r²SCAN+rVV10 on rev-vdW-DF2 geometries run on bare Cu(111), ordered monolayer of the phosphonic acid C10H6F17O3P (R-PO(OH)2 → RPO3* + H2, R = 1H,1H,2H,2H-perfluorodecyl), 2.6 molecules per nm², 1 per cell (remark: not checked against measurements) finished: monolayer formation energy per molecule from the uncoated substrate and the vapor (negative values favorable) = -1.53 eV, work function Φ of the uncoated substrate = 4.97 eV